DFT results

We ran transition-state theory on rev-vdW-DF2//r2SCAN+rVV10 on the reaction Hf(OtBu)4 → C16H35HfO4* + H* (by C-H scission; Hf(OtBu)4 = tetrakis(tert-butoxo)hafnium) on bare C54-TiSi2(001) (1.57 nm² cell, gas at 10 Pa) (remark: this method missed its lab check on sticking probabilities; the slab has a lower form; with estimated vibrations) and found that its Arrhenius activation energy for reaction from the adsorbed state (250 °C) is 0.68 eV, its log10 of the surface reaction rate constant relative to the adsorbed state, k in s⁻¹, T = 250 °C is 5.6, its log10 of the rate constant of the reverse reaction in s⁻¹ at 250 °C is 10.1 and its log10 of the reaction probability at 250 °C is 0.0. We ran r²SCAN on a substitutional nitrogen impurity (N_O) in low-density (5.24 g cm⁻³) amorphous InGaZnO4 (O site originally coordinated by two Ga (1.81, 1.86 Å) and one Zn (2.00 Å), Fermi level at the CBM, referenced to ½N2 and ½O2) (remark: a learned potential made the glass; not checked against measurements, and a related check on crystals missed; one site in one model; includes a lasting rearrangement of the glass) and found that its formation energy of the defect in the +1 charge state is 5.86 eV. We ran r2SCAN on r2SCAN+rVV10 geometries on an unsupported 6-cation-layer Hf0.5Zr0.5O2 (110) slab cleaved from the tetragonal P42/nmc phase (cations ordered in alternating Hf and Zr planes, 2 HCl added to each face of the 26 Å² surface cell, Miller indices for a 3.6 × 3.6 × 5.2 Å cell) (remark: not checked against measurements; it may have no barrier to the lower form; sensitive to the arrangement of H; only metastable) and found that its vacuum-level difference ΔE_vac between the two sides (absolute value) is 0.01 eV. When Cl on Se's site beside a vacancy of Se across the layer in free-standing monolayer 2H-WSe2 is calculated with r2SCAN+rVV10 + spin-orbit coupling (remark: such values missed their lab check), the (0/+) charge transition level above the VBM is 0.34 eV, the (0/+) charge transition level below the CBM is 1.07 eV, the ε(+1/0) − E_vac is -4.75 eV, the (-/0) charge transition level above the VBM is 1.29 eV, the (-/0) charge transition level below the CBM is 0.12 eV and the ε(0/-1) − E_vac is -3.79 eV.